## GeSi₃ (Fmm2, no. 42), under uniaxial strain of -1.5% in the [001] direction
PBEsol results
volume: 21.8 Å³/atom

## AlGaP₂Pt₁₀ (Pmmm, no. 47), under uniaxial strain of +1.5% in the [100] direction
SevenNet-0 (machine-learned potential) results
volume: 15.4 Å³/atom